Computed values

MS2 gives hexagonal NbW2MoS8 (P-6m2, No. 187) (remark: doubtful) a density of states within about 0.4 eV of the Fermi level of 0.183 states/eV per atom.

PBE gives corundum-type In2O3 (R-3c, No. 167) a formation energy of -1.6 eV/atom. Experiment gives it a formation enthalpy of -925.92 kJ/mol (α, 298 K).

PBEsol gives trigonal MgSnN2 (P3m1, No. 156) (pressure: 5 GPa) a volume of 14 Å³/atom.

PBEsol gives trigonal PbCd2S2Se (P3m1, No. 156) (remark: doubtful) a mean electron effective mass of 0.25 m_e.

MACE-MPA-0 (machine-learned potential) predicts that hexagonal Ta2NbN3 (P-62m, No. 189) has a formation energy of -1.0 eV/atom.

CHGNet 0.3.0 (machine-learned potential) predicts that tetragonal CoNiSi4 (P4/mmm, No. 123) (biaxially strained by -3% in the (001) plane) has a volume of 13 Å³/atom.

MACE-MPA-0 (machine-learned potential) gives Ba3ZrSn2O9 (P-3m1) a formation energy of -2.7 eV/atom.

SevenNet-l3i5 (machine-learned potential) predicts that LiBTe2 (P3m1) (remark: without LO-TO splitting) has a highest zone-center phonon frequency of 537 cm-1.

HSE06@PBE predicts that trigonal MgCdSnO3 (P3m1, No. 156) has a theoretical smallest direct gap of 1.185 eV.

rSCAN gives tetragonal Ba2TiRuO6 (P4/mmm, No. 123) (biaxially strained by +1% in the (100) plane) (remark: doubtful) a largest spin moment on one atom of 1.414 μB.

SevenNet-l3i5+D3(BJ) (machine-learned potential) predicts that tetragonal ordered InP0.5As0.5 (P-4m2, No. 115) (-1% uniaxial strain parallel to [001]) has a volume of 27 Å³/atom.

PBE predicts that rhombohedral PbCdSeTe (R3m, No. 160) has a volume of 29 Å³/atom.

PBEsol predicts that orthorhombic SnGe2O6 (C222, No. 21) has a lattice constant a of 5.493 Å, a lattice constant b of 9.794 Å, a lattice constant c of 6.126 Å, a density of 3.628 g/cm³ and a mean distance to the nearest neighbour of 1.759 Å.

SevenNet-l3i5 (machine-learned potential) gives tetragonal Pb2ZrTiO6 (P4/mmm, No. 123) a volume of 14 Å³/atom.

PBE gives trigonal NbMoN2 (P-3m1, No. 164) (+2% uniaxial strain parallel to [0001]) a volume of 11 Å³/atom.

r2SCAN predicts that orthorhombic BiVO4 (Cmmm, No. 65) has a density of 7.015 g/cm³, a mean distance to the nearest neighbour of 1.944 Å, a lattice constant a of 6.978 Å, a lattice constant b of 7.060 Å, a lattice constant c of 3.113 Å and a mean distance from the V site to its 6 nearest neighbours of 1.919 Å. In the lab, BiVO4 (pucherite, Pbcn) shows a density of 6.69 g/cm³.

rev-vdW-DF2 gives orthorhombic ordered W0.25Mo0.75Te2 (Imm2, No. 44) a formation energy of -0.2 eV/atom.

PET-OMat-S (machine-learned potential) gives tetragonal Na2Zn2CSe (P4mm, No. 99) (+3% uniaxial strain parallel to [110]) a volume of 19 Å³/atom.

PBEsol gives LaY2TiO6 (P3m1) a formation energy of -3.3 eV/atom.

SCAN predicts that Zr2TiPdSi4 (Pm) (+2.4% biaxial strain in the (010) plane) has a density of states within about 0.2 eV of the Fermi level of 0.514 states/eV per atom.

LDA gives a sheet of CuO a work function of 5.5 eV.

HSE06 predicts that a sheet of TlGaSeTe has a theoretical smallest direct gap of 0.275 eV.

PBEsol predicts that monoclinic PtNi3GeSi3 (Pm, No. 6) (under biaxial strain of +2% in the (001) plane, other dimensions fixed) has a density of states within about 0.2 eV of the Fermi level of 0.297 states/eV per atom, an energy relative to the unstrained cell of 12.73 meV/atom and a mean in-plane stress, positive in tension of 7.567 GPa.

r2SCAN+rVV10 predicts that Ga4TeSe3 (P3m1) has a volume of 26 Å³/atom.